First-principles data

PBE0-D3(BJ) on r2SCAN+rVV10 geometries run on glassy TiO2, reaction Ti-O + H2 → Ti-H + H-O of one molecule with one Ti-O bond, attack on the Ti of an TiO5 unit at one 1.87 Å bond chosen for a low saddle point, leaving O shared by 3 Ti at 101° and 124° to that bond (remark: a learned potential made the glass; reducing the cations instead may be far more favourable; the attacked bond doesn't fully break) finished: calculated Γ-point band gap of the cell at the transition state = 4.82 eV, calculated Γ-point electronic gap of the cell in the reaction's final state = 4.69 eV